Simulation summary

| Crystal | Space group | Theory | Electron effective mass [m₀] |
|---|---|---|---|
| MnCd₃S₄ | P4̄3m | r²SCAN+rVV10 | 0.22 |
| CoAsS | Pca2₁ | r²SCAN | 2.50 |
| Na₃POS₃ | Cmc2₁ | r²SCAN | 0.63 |
| Na3BiSc2Se6 | C2/m | r²SCAN | 1.50 |
| MgK₂CsBr₅ | Immm | r²SCAN+rVV10 | 0.38 |
| CoLi₃H₆ | C2/m | r²SCAN | 1.10 |
| Bi₂O₃ | P4̄2₁c | r²SCAN | 0.36 |
| PuCa₂NaO₆ | P2₁/c | r²SCAN | 20.00 |
| YLiRb₂At₆ | Fm3̄m | r²SCAN+rVV10 | 1.50 |
| Pb₄SrS₅ | Immm | r²SCAN+rVV10 | 0.40 |
| GeSe | Imm2 | r²SCAN+rVV10 | 0.26 |
| trirutile Ta₂MgO₆ | - | r²SCAN | 1.80 |